reaction Ru(chd)(CO)3(g) + 2 [Al(CH3)2Cl]2(g) → RuAl2(s) + 2 Al(CH3)Cl2(g) + chd(g) + 3 CO(g) + 6 CH3(g), chd: 1,3-cyclohexadiene / CCSD(T) with measured sublimation enthalpies and rev-vdW-DF2's formation energy of the solid / reaction enthalpy at 298 K: 12.88 eV
wurtzite-structure AlN with 16.7% of its cation sites occupied by La, (0001)-oriented film at -1% biaxial strain, single Al40La8N48 special quasirandom structure / r²SCAN+rVV10 (remark: the same calculation in HSE06 missed its lab check) / computed band gap (counting any defect levels): 2.82 eV
SiH2(NHtBu)2 adsorbed on β-Si3N4(0001) with 6.0 NH2 and 6.0 NH per nm², undissociated, 0.67 molecules/nm² / r²SCAN+rVV10 / shortest hydrogen bond (N-H···N, from the adsorbate's H to the acceptor): 2.23 Å / largest change in Si-H bond length on adsorption: 0.011 Å / largest change in Si-N bond length on adsorption: -0.010 Å
substitutional N at the O site in a-InGaZnO with In:Ga:Zn = 1:4:1, EF at the conduction band edge, referenced to half the total energies of N2 and O2 / HSE06 (remark: a learned potential made the glass; not checked against measurements, and a related check on crystals missed; a single hole may be bound too weakly) / standard deviation over sites of the formation energy (charge 0): 0.21 eV
the reaction CH2C(C)C* → CHC(C)C* + H* on Ru(10-15) / harmonic transition-state theory on RPBE//rev-vdW-DF2 / log10 of the forward rate constant in s⁻¹ (200 °C): 2.0 / log10 of the forward rate constant in s⁻¹ (300 °C): 4.0 / log10 of the forward rate constant in s⁻¹ (400 °C): 5.4 / log10 of the backward rate constant in s⁻¹ (300 °C, per site at unit coverages): 8.4
low-density non-crystalline InGaZnO4 (mass density 5.53 g/cm³), O atom (bonded to 2 In and 1 Ga; 3.16 Å from the defect) at an O vacancy holding one H (charge +1; as H on metal; the missing O was bonded to 2 In and 1 Ga; nearest metals In at 2.0 Å, In at 2.2 Å, Ga at 2.9 Å, Ga at 3.1 Å and Zn at 3.2 Å) / HSE06 on r²SCAN geometries (remark: such values missed their lab check; a learned potential made the glass) / quadrupole coupling C_Q of ¹⁷O: 5.92 MHz
HfZrO4 [Pc], C on O's site next to F on O's site, polar orthorhombic phase, Hf and Zr in alternate (001) planes, charge +1, on the O site with 2 Zr at 2.04 to 2.16 Å and 1 Hf at 2.13 Å and the O site with 2 Hf at 2.04 to 2.13 Å and 1 Zr at 2.17 Å, atom: F with 2 Hf at 2.14 to 2.21 Å, 1 Zr at 2.46 Å and 4 O at 2.53 to 2.75 Å, part of the defect / r2SCAN / Bader charge of F (ground state): -0.81 e
gas-phase dissociation Zr(CH2SiMe3)Cl3⁻ → Zr(CH2SiMe3)Cl2⁻ + Cl / ωB97M-V//ωB97X-D3(BJ) (remark: not checked against measurements; a ground state's spin is unsure) / dissociation energy at 0 K: 5.24 eV
amorphous 2:1:1 indium-gallium-zinc oxide, In atom (neighbours O at 2.11, 2.14, 2.17, 2.23, 2.24 and 2.33 Å; nearest metal Ga at 3.21 Å; 4.48 Å from the defect) at an O vacancy (charge +1; the missing O was bonded to 3 In and 1 Ga; nearest metals In at 1.9 Å, Ga at 2.2 Å, In at 2.7 Å, In at 3.4 Å and In at 3.6 Å) / LAK on r²SCAN geometries (remark: a learned potential made the glass; this form is never the stable one in HSE06) / net s spin on the atom (in its PAW sphere): 0.001 electrons / net p spin on the atom (in its PAW sphere): 0.001 electrons / net d spin on the atom (in its PAW sphere): 0.001 electrons
cubic diamond (carbon), complex of a substitutional O dopant and a substitutional O dopant, ground-state structure at each charge state q / HSE06 / relaxation volume (charge +2, Fermi level at the valence band top): 2.6 Å³ / relaxation volume (charge +2, Fermi level at the conduction band bottom): 4.3 Å³ / slope of the formation energy with tensile biaxial strain in the (001) plane (charge +2, Fermi level at the valence band top): -137 meV/% / slope of the formation energy with tensile strain under uniaxial stress along [110] (charge +2, Fermi level at the valence band top, minimum over orientations): -169 meV/% / slope of the formation energy with tensile strain under uniaxial stress along [110] (charge +2, Fermi level at the valence band top, maximum over orientations): 33 meV/%
zincblende indium(III) phosphide, interstitial P, ground-state structure at each charge state q / HSE06 / change in formation energy at a hydrostatic volume change of -1.5% (charge 0): 152 meV / change in formation energy at a hydrostatic volume change of +1.5% (charge 0): -148 meV / change in formation energy at -1% strain under uniaxial stress along [110] in the most favourable orientation (charge 0): -5 meV / change in formation energy at +1% strain under uniaxial stress along [110] in the most favourable orientation (charge 0): -86 meV
wurtzite GaN co-doped with Sr (12.5% of cation sites) and Ge (12.5% of cation sites), 0 GPa, Ga36Sr6Ge6N48 quasirandom supercell, single configuration, one polar domain / HSE06 (remark: not checked against measurements) / piezoelectric constant e33: 0.65 C/m² / piezoelectric constant e31: -0.30 C/m² / piezoelectric constant e15: -0.30 C/m² / piezoelectric constant e31,f of a clamped film: -0.50 C/m²
3C-SiC [F-43m], interstitial H, 3C polytype, charge 0, spin 1/2, about Cs symmetry, nucleus: C with 4 Si at 1.87 to 1.89 Å, 4.42 Å from the atom with the most spin, mean of 3 alike / DD-PBE0 on HSE06 geometries (remark: this charge is never the stable one; the cell is far too small for this state) / isotropic ¹³C hyperfine coupling a: 30.6 MHz / axial ¹³C hyperfine coupling b (A∥ = a + 2b): 0.27 MHz / net spin on the atom (in its Voronoi cell): 0.007 electrons
InGaZnO4 (R3m) with Nb on 6.25% of the Zn sites (7.7×10²⁰ cm⁻³), crystal with Ga and Zn in separate layers, periodic array of neutral dopants, at the undoped r2SCAN lattice, no spin-orbit coupling / LAK on r²SCAN geometries (remark: the same calculation in HSE06 missed its lab check; dopant states pin the Fermi level, so the carrier count is an estimate) / rise of the absorption edge (undoped host with as many electrons in rigid bands): 1.167 eV / optical effective mass (undoped host with as many electrons in rigid bands): 0.426 m_e / unscreened plasma energy (undoped host with as many electrons in rigid bands): 1.86 eV
one oxygen atom introduced into the amorphous Ta36Si14N50 structure, average over simulation cells, zero-point energy not included / r2SCAN (remark: not checked against measurements; one hop may have a higher saddle; the chain of hops may not join up in DFT; a cell of the glass isn't fully settled; leaves out a cell with no converged saddle; for H in metallic glasses such barriers are mostly above the measured ones; a learned potential made the glass) / activation energy of permeation (per atom, from triplet O2 gas): -1.63 eV
amorphous SiO2 with 4.1×10¹⁴ OH/cm², reaction O-H* + AlMe3 → O-AlMe2* + CH4 (AlMe3 = trimethylaluminium) at a full inhibitor layer of acetic acid (bound by AcOH + OH* → C2H3O2* + H2O; 3.4 per nm²), lateral cell area 1.45 nm², under 10 Pa of gas / transition-state theory on HSE06-D3(BJ)//r²SCAN+rVV10 (remark: not checked against measurements; one patch of a glass that a learned potential made; the slab has a lower form; with estimated vibrations) / log10 of the net rate per site in s⁻¹, ignoring competing reactions (150 °C): -1.0 / log10 of the net rate per site in s⁻¹, ignoring competing reactions (250 °C): -1.1 / log10 of the net rate per site in s⁻¹, ignoring competing reactions (350 °C): -1.1
[Ir(NH2)]⁺ → [NH2]⁺ + Ir (gas phase) / ωB97M-V//ωB97X-D3(BJ) (remark: not checked against measurements) / dissociation energy at 0 K: 6.17 eV
gaseous Rh(CO)(PH3), name: carbonyl(phosphine)rhodium / ωB97M-V without VV10//ωB97X-D3(BJ) (remark: not checked against measurements) / mean static electronic polarizability: 13.2 Å³
TiN(100) (clean surface), reaction Hf(NMe2)4 → C8H23HfN4* + H* (by C-H scission, on the surface's metal atoms; Hf(NMe2)4 = tetrakis(dimethylamido)hafnium) at a full inhibitor layer of butylphosphonic acid (bound by BuPO3H2 → PC4H10O3* + ½ H2; 5.6 per nm²), less one molecule per cell,, surface cell area 1.78 nm² / r²SCAN+rVV10 (remark: not checked against measurements; from a constrained structure, not a true saddle) / transition-state energy (relative to the separated reactants): 3.01 eV / activation barrier (from the adsorbed state): 3.60 eV / shift of the transition-state energy by the inhibitor (inhibited less uninhibited surface, each at its best site): 5.07 eV
NbC [Fm-3m], interstitial Cu / PBEsol on r²SCAN geometries (remark: not checked against measurements; the ideal crystal is unstable in this method) / solution energy (against bulk Cu): 5.53 eV
water attack on Si(OH)2F-H with Si–H bond rupture in aqueous media, pure water, 3 explicit water molecules added, via the associative pathway / r²SCAN-D4/SMD//B3LYP-D4 (remark: this method missed its lab check) / Gibbs energy barrier at 25 °C (largest rise from the reactants or any minimum reached first): 61.2 kJ/mol / log10 of the Eyring rate per bond in s⁻¹ (25 °C, in pure water): 2.1
tetragonal (P42/nmc) Hf0.5Zr0.5O2 doped with 6.25 at.% Ge (cation basis), +2% biaxial strain relative to the polar phase's (111) plane, lowest-energy orientation for this phase, one Hf15Zr15Ge2O64 SQS cell / r2SCAN (remark: the same calculation in r2SCAN+rVV10 missed its lab check; the tetragonal cell is distorted, and is tetragonal only on average) / mean static permittivity (at fixed strain): 31.8 / static permittivity normal to the film (at fixed strain, with its fourfold axis at about 55° to the film's normal): 28.5 / lowest principal static permittivity (at fixed strain): 19.8 / middle principal static permittivity (at fixed strain): 32.4 / highest principal static permittivity (at fixed strain): 43.2
ε-TaN(10-11) surface reaction Ta(NH2)Br3(ad) + H(ad) → Ta(NH2)Br2(ad) + HBr(ad) (N termination) / optB88-vdW//rev-vdW-DF2 (remark: this method puts whole depositions too far uphill) / reaction energy (each species adsorbed separately): 2.14 eV
the gas-phase dissociation RuO2Br → RuOBr + O / CCSD(T)//ωB97X-D3(BJ) (remark: not checked against measurements; some of this molecule's thresholds have a large triples correction; a ground state's spin is unsure) / bond dissociation energy at 0 K: 5.25 eV